DFT results

We ran r²SCAN on bulk BAs (F-43m) in which 1.56% of the arsenic sites are occupied by selenium (impurity density 5.7×10²⁰ cm⁻³) (regular array of uncharged dopant atoms, r2SCAN-optimized cell of the undoped host, site point group -43m) (remark: not checked against measurements) and found that its average Se nearest-neighbor distance is 2.126 angstrom, its Se displacement from the substitutional site is 0.00 angstrom and its mean bond distance between the atom to be replaced and its first neighbours in the perfect host crystal is 2.072 angstrom.
When Ge (Fd-3m) with Se on 0.781% of the Ge sites (3.4×10²⁰ cm⁻³) (periodic array of neutral dopants, at the undoped r2SCAN lattice, site symmetry -43m) is calculated with r²SCAN (remark: not checked against measurements), the average Se nearest-neighbor distance is 2.614 angstrom, the Se displacement from the substitutional site is 0.00 angstrom and the mean bond distance between the atom to be replaced and its first neighbours in the perfect host crystal is 2.458 angstrom.